| compound | symmetry | system | method | remark | result |
|---|---|---|---|---|---|
| CH2CH2OH adsorbed on Mo(110) precovered with 1.1 PhMe per nm² | - | 1.75 nm² cell | optB88-vdW//rev-vdW-DF2 | the same calculation in rev-vdW-DF2 missed its lab check on clean surfaces; the clean surface was searched harder than the layer; the clean surface's cell may differ in width | adsorption energy relative to that on the clean surface (positive = destabilized) 0.09 eV |
| β-Si3N4 | P63/m | Al on Si's site next to Ti on Si's site, charge 0, spin 1/2, about C1 symmetry, nucleus: Ti with 4 N at 1.83 to 1.89 Å, part of the defect, 4.48 Å from the atom with the most spin | HSE06 | transition-metal guests' couplings missed their lab check | isotropic HFCC of titanium-47 0.06 MHz; axial component of the ⁴⁷Ti hyperfine tensor, (A∥ − a_iso)/2 -0.04 MHz |
| α-Al2O3 | R-3c | Y on Al's site next to Zn on Al's site, charge -1, atom: Zn with 6 O at 1.91 to 2.24 Å, part of the defect | PBEsol ΔSCF on r2SCAN geometries | such values missed their lab check, which had only other elements | Zn 2p XPS chemical shift vs. Zn on the Al site (q = -1) 0.12 eV |
| hexagonal gallium(III) nitride | - | cadmium replacing gallium, charge 0, spin 1/2, about Cs symmetry, nucleus: Ga with 4 N at 1.94 to 1.95 Å, 1.95 Å from the atom with the most spin | DD-PBE0 on HSE06 geometries | - | ⁶⁹Ga quadrupolar coupling constant CQ 12.0 MHz; N↑ − N↓ in the atom's Voronoi cell -0.004 electrons |
| bare Pd(111) | - | C atom (in C2H5; bonded to 2 H and C, and to Pd of the surface; one of 2 alike) of reacted GaEt3 (split into C2H5Ga (on Pd) and 2 × C2H5 (on Pd)), coverage 0.95 per nm² | PBEsol ΔSCF on r2SCAN+rVV10 geometries | not checked against measurements; other products may be lower | core-level C 1s binding-energy shift (relative to C bonded to 2 H, C and Ga in gaseous GaEt3, after adding the adsorbate-free surface's work function) -0.94 eV |
| reaction Pt(MeCp)(CH3)3* → Pt(MeCp)(CH3)2* + CH3* on Pt(111) | - | - | RPBE//rev-vdW-DF2 | this method puts whole depositions too far uphill; an adsorbate's ring lies on the surface, and has nearly left its metal | surface reaction energy ΔE, each adsorbate in its own cell -1.30 eV |
| As vacancy with added H near the Al2O3/Ga-terminated GaAs(001) interface | - | 1.7 Å into the GaAs from interface 1, the upper cation-terminated (001) face of GaAs against Al2O3 | HSE06 | one site in one model; includes a wider rearrangement of the stack; not checked against measurements | dissociation energy for release of a free H atom, defect charge q = -1 in both initial and final states 1.84 eV |
| monoclinic hafnia | P2_1/c | rhenium replacing hafnium, charge +3 | r²SCAN | such values missed their lab check | O 1s XPS binding energy shift from the pristine host (initial-state approximation, one atom 1.8 Å away from the defect center) 2.74 eV; O 1s binding energy shift from the defect-free crystal in the initial-state approximation, for one atom 1.9 Å from the defect centre (lower value of 2 site types at this distance) 2.09 eV; initial-state O 1s core-level binding energy shift relative to the pristine crystal for an atom 1.9 Å from the defect center (higher value of 2 inequivalent site types at that distance) 2.37 eV; O 1s binding energy shift from the defect-free crystal in the initial-state approximation, for one atom 2.0 Å from the defect centre (lower value of 2 site types at this distance) 1.64 eV; initial-state O 1s core-level binding energy shift relative to the pristine crystal for an atom 2.0 Å from the defect center (higher value of 2 inequivalent site types at that distance) 1.89 eV; O 1s binding energy shift from the defect-free crystal in the initial-state approximation, for one atom 2.2 Å from the defect centre (lower value of 2 site types at this distance) 0.95 eV |
| monoclinic ZrO2 | P21/c | Y on Zr's site, charge +1, spin 1, about C1 symmetry, nucleus: O with 3 Zr at 2.07 to 2.17 Å, 2.66 Å from the atom with the most spin | r2SCAN on HSE06 geometries | a lower, rearranged state exists | nuclear quadrupole coupling constant of ¹⁷O 1.02 MHz; N↑ − N↓ in the atom's Voronoi cell 0.078 electrons |
| amorphous ternary oxide containing indium and gallium in a mole ratio of 3 to 1 | - | In atom (bonded to 5 O at 2.03 to 2.26 Å), defect-free, quenched sample 6 | HSE06 on r2SCAN geometries | such values missed their lab check, which had only other elements; a learned potential made the glass | indium-115 quadrupolar coupling C_Q -272 MHz |
| interstitial O atom near the interface of a Si2N2O layer on Si(001) | - | 1.8 Å into the Si from interface 2, bonded to 2 Si at charge 0, bonded to 2 Si at charge -2 | HISS | one site in one model; shallow levels aren't counted | q for all EF within the Si band gap 0.00 e |
| amorphous ternary oxide containing indium and gallium in a mole ratio of 1 to 1 | - | O atom (of a hydroxyl; neighbours Ga at 1.83 Å (which has 4 O), In at 2.16 Å (6 O), In at 2.26 Å (7 O); H at 1.110 Å; 1.11 Å from the defect) at interstitial H (charge +1; as a hydroxyl; nearest metals Ga at 2.4 Å, Ga at 2.5 Å, In at 2.6 Å, In at 2.6 Å and In at 2.7 Å), 1 eV broadening, energy scale calibrated to ZnO's measured peak | r2SCAN with half a core hole | such values missed their lab check; a learned potential made the glass | oxygen K-edge photoabsorption onset (defined by σ reaching 0.25 Mb) 533.56 eV; centroid energy of the O K-edge absorption spectrum between 528 and 548 eV 540.62 eV; O K-edge NEXAFS peak position (1st of 3) 535.1 eV; energy position of oxygen K-edge XANES peak 2 of 3 538.2 eV; energy position of peak 3 of 3 in the O K-edge absorption spectrum 542.6 eV |
| hydroxylated α-cristobalite SiO2(101) with 4.9 single silanols per nm² | - | reaction O-H* + Co(MeCp)2 → O-Co(MeCp)* + MeCpH (first ligand exchange), 1.63 nm² cell | RPBE//r2SCAN+rVV10 | not checked against measurements; its electronic state is in doubt | reaction energy from separated reactants to separated products 1.13 eV; E(separated products, best site found) − E(separated reactants) 1.09 eV; desorption energy of the gaseous product -0.35 eV |
| near-interface Al_Hf in an a-HfO2/a-Al2O3 stack | - | 2.2 Å into the amorphous HfO2 from interface 2, at a site bonded to 6 O | r²SCAN | one site in one model; a metastable level in HSE06; involves a charge at which the stack's own anions bond to each other; not converged with the cell's size; the same calculation in HSE06 missed its lab check | E(+1/0) − EV, with EV of amorphous HfO2 0.72 eV |
| zincblende SiGe | - | silver replacing silicon, an ordered alloy, charge -2, spin 1/2, about C1 symmetry, nucleus: Si with 4 Ge at 2.39 to 2.41 Å, 6.06 Å from the atom with the most spin | DD-PBE0 on HSE06 geometries | the isotropic part lacks core polarization | isotropic ²⁹Si hyperfine parameter A_iso -17.9 MHz; silicon-29 dipolar hyperfine coupling constant (A∥ − A_iso)/2 -3.18 MHz |
| reaction cyclo[C(CH3)CH2CH2CHCH]* → MeCpH* + H* on Al-terminated D023-ZrAl3(110) | - | MeCpH: 1-methylcyclopentadiene | harmonic transition-state theory on optB88-vdW//rev-vdW-DF2 | the same calculation in rev-vdW-DF2 missed its lab check on barriers | log10 k_fwd (s⁻¹) at 200 °C 1.6; log10 k_fwd (s⁻¹) at 300 °C 3.6; log10 k_fwd (s⁻¹) at 400 °C 5.1; log10 of the reverse rate constant in s⁻¹ at 300 °C, per site at unit coverages 5.3 |